Computed values

r²SCAN-D4//ωB97X-D3(BJ) predicts that the reactant complex of the gas-phase reaction MoO2Br2 + C6H5OH → MoO2(OC6H5)Br + HBr (singlet; second reactant: a molecular model of a phenolic hydroxyl; surface modeled: an oxidised carbon mask, or a resist) (remark: not checked against measurements) has a H_rel (298 K, separated reactants as zero) of -26.4 kJ mol⁻¹.